First-principles data

Formula & Case & Functional & Remark & Result \\
\hline
amorphous Si54B27Zn14Ca5 oxide & - & r2SCAN+rVV10 & a learned potential made the glass & mean Z*_B 2.18 e; mean Z*_Ca 2.35 e; mean Z*_O -1.60 e; mean Z*_Si 3.17 e; mean Z*_Zn 1.89 e \\
amorphous La85Al15 oxide & - & r2SCAN+rVV10 & a learned potential made the glass; this method failed its lab check; its conductivities tend to be low & Allen–Feldman κ at 100 K 0.424 W m-1 K-1; Allen–Feldman κ at 150 K 0.549 W m-1 K-1; Allen–Feldman κ at 200 K 0.627 W m-1 K-1; Allen–Feldman κ at 250 K 0.676 W m-1 K-1; Allen–Feldman κ at 400 K 0.745 W m-1 K-1; Allen–Feldman κ at 500 K 0.765 W m-1 K-1 \\
glassy 35.1B2O3–47.3SiO2–17.6CaO (mol%) & - & DFT (r2SCAN) & a learned potential made the glass & DC dielectric constant 4.853 \\
glassy Sn33.33O66.67 & Cl interstitial (Cl_i), mean over sites, Fermi level at the valence band's top, against Cl2 molecules & DFT (r2SCAN) & the same calculation in HSE06 failed its lab check; a learned potential made the glass & E_f (q = +1) 0.70 eV; E_f (q = 0) 2.10 eV; E_f (q = -1) 3.07 eV \\
amorphous Si14As11Te75 & - & DFT (r2SCAN) & a learned potential made the glass & DC dielectric constant 21.556 \\
glassy 88.5TiO2–4.2Bi2O3–7.3SiO2 (mol%) & - & r2SCAN+rVV10 & a learned potential made the glass; this method failed its lab check; its conductivities tend to be low & Allen–Feldman κ at 600 K 1.27 W m-1 K-1 \\
glassy B74H18N8 (2.446 g/cc) & - & r2SCAN+rVV10 & a learned potential made the glass; the glass is under strong stress & harmonic phonon specific heat at 500 K 1.73 J/g·K; harmonic phonon specific heat at 600 K 1.92 J/g·K \\
glassy 60.4TiO2–18.3Al2O3–21.3ZrO2 (mol%) & - & r2SCAN+rVV10 & a learned potential made the glass; this method failed its lab check; its conductivities tend to be low & Allen–Feldman κ at 600 K 1.46 W m-1 K-1 \\
glassy 50.6ZrO2–28.9HfO2–10.8Al2O3–9.6Ta2O5 (mol%) & - & r2SCAN with HSE06's shift & a learned potential made the glass & calculated Tauc bandgap Eg 5.003 eV; n at 633 nm 2.085 \\
glassy Zr18.18Al18.18O63.64 & Br interstitial (Br_i) & hybrid DFT (HSE06) & this method missed its lab check; a learned potential made the glass & σ[ε_vert(+1→0) − E_VBM] over sites 0.40 eV; σ[ε_vert(0→-1) − E_VBM] over sites 0.35 eV \\
glassy 60.1ZnO–19.6Al2O3–11.1In2O3–9.2HfO2 (mol%) & - & DFT (r2SCAN) & a learned potential made the glass & DC dielectric constant 13.869 \\
glassy 78SiO2–22Al2O3 (mol%) & - & hybrid DFT (HSE06) & a learned potential made the glass & calculated energy gap including band tails 5.852 eV \\